Crystal & System & Method & Remark & Result \\
\hline
4H-SiC(000-1), with one H on each top C atom, after replacing 1.0 H per nm² by I & reaction H(surface) + HI(g) → I(surface) + H2(g), 0.98 nm² cell & RPBE//r2SCAN+rVV10 & r2SCAN+rVV10 missed its lab check on metals; on the hexagonally stacked one of this polytype's two terraces & mean energy of reaction for building up this coverage from zero 0.68 eV \\
initially clean W(100) after adsorption of 1.3 F atoms per nm² & reaction 1/2 F2(g) → F(surface), 0.80 nm² supercell & rev-vdW-DF2//r2SCAN+rVV10 & r2SCAN+rVV10 missed its lab check; r2SCAN+rVV10's magnetism here may be an artefact & mean energy of reaction for building up this coverage from zero -4.44 eV \\
Si(111), with one F on each top Si atom, after adsorbing 10.4 F per nm² & reaction F(g) → F(surface), 1.15 nm² cell & RPBE//r2SCAN+rVV10 & r2SCAN+rVV10 missed its lab check on metals; a rebuilt layer, which a real surface needn't reach & mean energy of reaction for building up this coverage from zero -4.56 eV \\
initially bare ZrN(100), after replacing 4.8 N per nm² by 2 O each & reaction N(surface) + 2 H2O(g) → 2 O(surface) + NH3(g) + 1/2 H2(g), 0.84 nm² cell & rev-vdW-DF2//r2SCAN+rVV10 & not checked against measurements; a rebuilt layer, which a real surface needn't reach & mean energy of reaction for building up this coverage from zero -2.21 eV; interval-averaged reaction energy (coverage from 2.4/nm² to the current coverage) -2.58 eV \\
initially bare Si0.5Ge0.5(100), with buckled dimers (p(2×2)), after adsorbing 1.6 O per nm² & reaction 1/2 O2(g) → O(surface), 1.23 nm² cell & HSE06//r2SCAN+rVV10 & r2SCAN+rVV10 missed its lab check on metals; a rebuilt layer, which a real surface needn't reach; one random arrangement of the alloy & mean energy of reaction for building up this coverage from zero -3.69 eV; interval-averaged reaction energy (coverage from 0.8/nm² to the current coverage) -3.73 eV \\
GaAs(110) slab with 2.2 HBr per nm² adsorbed on its originally bare surface & reaction HBr(g) → HBr(surface, split or whole), 1.35 nm² supercell & HSE06//r2SCAN+rVV10 & r2SCAN+rVV10 missed its lab check on metals & mean energy of reaction for building up this coverage from zero -1.29 eV; interval-averaged reaction energy (coverage from 0.7/nm² to the current coverage) -1.34 eV \\
initially bare tetragonal SrTiO3(001), SrO-ended, after adsorbing 5.0 HCl per nm² & reaction HCl(g) → HCl(surface, split or whole), 1.21 nm² cell & RPBE//r2SCAN+rVV10 & not checked against measurements; a rebuilt layer, which a real surface needn't reach & mean energy of reaction for building up this coverage from zero -1.77 eV; interval-averaged reaction energy (coverage from 2.5/nm² to the current coverage) -1.56 eV \\
pristine rutile TiO$_2$(110) after substitution of 2 Br for each of 5.2 O/nm² & reaction O(surface) + 2 HBr(g) → 2 Br(surface) + H2O(g), 1.15 nm² supercell & rev-vdW-DF2//r2SCAN+rVV10 & not checked against measurements; a rebuilt layer, which a real surface needn't reach; sensitive to the slab's thickness & mean energy of reaction for building up this coverage from zero -0.46 eV; interval-averaged reaction energy (coverage from 3.5/nm² to the current coverage) 0.05 eV \\
β-Si3N4(10-10) with 4.5 NH2 and 4.5 NH per nm², after replacing 1.5 NH2 per nm² by F & reaction NH2(surface) + 1/2 F2(g) → F(surface) + 1/2 N2(g) + H2(g), 1.32 nm² cell & rev-vdW-DF2//r2SCAN+rVV10 & not checked against measurements & mean energy of reaction for building up this coverage from zero -2.93 eV \\
initially bare Ag(111), after adsorbing 4.6 H per nm² & reaction 1/2 H2(g) → H(surface), 0.86 nm² cell & rev-vdW-DF2//r2SCAN+rVV10 & r2SCAN+rVV10 missed its lab check & mean energy of reaction for building up this coverage from zero 0.17 eV; interval-averaged reaction energy (coverage from 3.5/nm² to the current coverage) 0.15 eV \\
initially clean Rh(100) after adsorption of 10.5 N atoms per nm² & reaction N(g) → N(surface), 1.15 nm² supercell & rev-vdW-DF2//r2SCAN+rVV10 & r2SCAN+rVV10 missed its lab check; a rebuilt layer, which a real surface needn't reach; r2SCAN+rVV10's magnetism here may be an artefact & mean energy of reaction for building up this coverage from zero -5.23 eV \\
initially bare α-quartz SiO2(0001), closed by siloxane bridges, after replacing 0.7 O per nm² by S & reaction O(surface) + H2S(g) → S(surface) + H2O(g), 1.44 nm² cell & rev-vdW-DF2//r2SCAN+rVV10 & not checked against measurements & mean energy of reaction for building up this coverage from zero 1.56 eV \\
diamond(111), with one H on each top C atom, after adsorbing 9.1 O per nm² & reaction H2O(g) → O(surface) + H2(g), 0.88 nm² supercell & HSE06//r2SCAN+rVV10 & r2SCAN+rVV10 missed its lab check on metals & mean energy of reaction for building up this coverage from zero 0.90 eV \\
initially clean Mo(211) after adsorption of 12.4 Br atoms per nm² & reaction Br(g) → Br(surface), 0.97 nm² supercell & rev-vdW-DF2//r2SCAN+rVV10 & r2SCAN+rVV10 missed its lab check; a rebuilt layer, which a real surface needn't reach; r2SCAN+rVV10's magnetism here may be an artefact & mean energy of reaction for building up this coverage from zero -3.13 eV \\
hydroxylated monoclinic ZrO2(001), with 7.5 bridging OH per nm², after adsorbing 3.7 HF per nm² & reaction HF(g) → HF(surface, split or whole), 1.07 nm² cell & (RPA+rSE)@PBEsol//r2SCAN+rVV10 & not checked against measurements; rSE may overbind here & mean energy of reaction for building up this coverage from zero -1.53 eV \\
initially clean α-MoO$_3$(010) surface with 0.8 O atoms per nm² each replaced by 2 Cl & reaction O(surface) + 2 HCl(g) → 2 Cl(surface) + H2O(g), 1.29 nm² supercell & HSE06//r2SCAN+rVV10 & not checked against measurements; a rebuilt layer, which a real surface needn't reach; the slab may be too thin & mean energy of reaction for building up this coverage from zero 0.92 eV \\
initially adsorbate-free hexagonal La$_2$O$_3$(0001) bearing 3.3 adsorbed HF per nm² & reaction HF(g) → HF(surface, split or whole), 1.20 nm² supercell & RPBE//r2SCAN+rVV10 & not checked against measurements; a rebuilt layer, which a real surface needn't reach & mean energy of reaction for building up this coverage from zero -2.11 eV; interval-averaged reaction energy (coverage from 1.7/nm² to the current coverage) -2.91 eV \\
initially clean cubic TaN(100) after adsorption of 15.6 O atoms per nm² & reaction 1/2 O2(g) → O(surface), 0.77 nm² supercell & rev-vdW-DF2//r2SCAN+rVV10 & not checked against measurements; a rebuilt layer, which a real surface needn't reach; r2SCAN+rVV10's magnetism here may be an artefact; the slab may be too thin; the starting surface has a lower form & mean energy of reaction for building up this coverage from zero -4.06 eV; interval-averaged reaction energy (coverage from 10.4/nm² to the current coverage) -3.76 eV \\
initially clean Ru(0001) after adsorption of 4.0 I atoms per nm² & reaction HI(g) → I(surface) + 1/2 H2(g), 0.76 nm² supercell & r2SCAN+rVV10 & this method missed its lab check & mean energy of reaction for building up this coverage from zero -2.74 eV \\
clean CoSi$_2$(111) (Si-Co-Si trilayer at the surface) after uptake of 0.9 S/nm² & reaction 1/2 S2(g) → S(surface), 1.10 nm² supercell & r2SCAN+rVV10 & not checked against measurements & mean energy of reaction for building up this coverage from zero -2.03 eV \\
fluorinated (001) surface of monoclinic HfO$_2$, with 7.6 bridging F per nm², after adsorbing 3.8 HF per nm² & reaction HF(g) → HF(surface, split or whole), 1.05 nm² supercell & HSE06//r2SCAN+rVV10 & not checked against measurements; the starting surface has a lower form & mean energy of reaction for building up this coverage from zero -1.45 eV; interval-averaged reaction energy (coverage from 1.9/nm² to the current coverage) -1.40 eV \\
initially bare Nb(110), after adsorbing 13.0 Br per nm² & reaction HBr(g) → Br(surface) + 1/2 H2(g), 0.92 nm² cell & RPBE//r2SCAN+rVV10 & r2SCAN+rVV10 missed its lab check; a rebuilt layer, which a real surface needn't reach & mean energy of reaction for building up this coverage from zero -1.22 eV \\
mixed Cl/F-terminated Ge(100)-(2×1), made from the one-Cl-per-dimer-atom surface by replacing 4.7 Cl per nm² with F & reaction Cl(surface) + 1/2 F2(g) → F(surface) + 1/2 Cl2(g), 1.28 nm² supercell & rev-vdW-DF2//r2SCAN+rVV10 & r2SCAN+rVV10 missed its lab check on metals & mean energy of reaction for building up this coverage from zero -1.48 eV \\
(1$\bar{1}$02)-oriented α-Al$_2$O$_3$ with 1.6 HF/nm² adsorbed on a previously adsorbate-free surface & reaction HF(g) → HF(surface, split or whole), 1.22 nm² supercell & r2SCAN+rVV10 & not checked against measurements & mean energy of reaction for building up this coverage from zero -2.30 eV; interval-averaged reaction energy (coverage from 0.8/nm² to the current coverage) -2.34 eV \\